With DD-RSH-CAM, we obtain for La on C's site in C in Fd-3m (remark: not converged with the cell's size; this method missed its lab check on levels) a zero-phonon line for hole capture in charge state -1 of 2.91 eV, a Franck-Condon shift d_FC for capture of a hole by a center of charge -1 of 0.35 eV, a mean phonon energy ħω for hole capture at q = -1 of 66 meV, a lower bound on the electron–phonon coupling strength (Huang–Rhys S) for hole capture at defect charge -1 of 5.4, a classical barrier for nonradiative hole capture in charge state -1 of 4.65 eV and a PL peak position for radiative hole capture by the -1 charge state of 2.56 eV.
With r2SCAN-D4//PBE0-D3(BJ), we obtain for the gas-phase reaction Ga(iPr)3 + NH3 → Ga(iPr)2(NH2) + C3H8 (remark: not checked against measurements; the barrier from the reactants' complex may be much higher) an enthalpy of activation at 298 K (one step, relative to separated reactants) of 41.9 kJ/mol.